First-principles data

Bi5Se8(0 0 1) (F-43m, No. 216), d_slab = 11.9 Å
functional: HISS
DOS within ~0.2 eV of EF: 0.345 states/eV per atom

AgHfZn, film with its surfaces parallel to the (11-20) planes, slab thickness of about 9 Å
functional: HISS
DOS within ~0.2 eV of EF: 0.667 states/eV per atom